ScCrO2F2 (I41md) by a study of an altermagnet's splitting in HSE06 (with r²SCAN's k-mesh correction) (remark: from a coarse k-mesh) → HSE06 mean altermagnetic band splitting 0.080 eV
2H-LaBr2 (P63/mmc) by r²SCAN+rVV10 → mass density 4.89 g cm⁻³, formation energy ΔE$_{cp}$ relative to the most competing phases 18 meV per atom
hexagonal Cs$_3$Fe$_2$Cl$_9$ (P6$_3$/mmc) by r²SCAN+rVV10 → mass density 3.49 g cm⁻³, formation energy ΔE$_{cp}$ relative to the most competing phases -32 meV per atom, cohesive energy of the solid 3.50 eV per atom
monoclinic BiBeCl$_5$ (C2/m) by r²SCAN+rVV10 → mass density 3.41 g cm⁻³, formation energy ΔE$_{cp}$ relative to the most competing phases 60 meV per atom, cohesive energy of the solid 3.22 eV per atom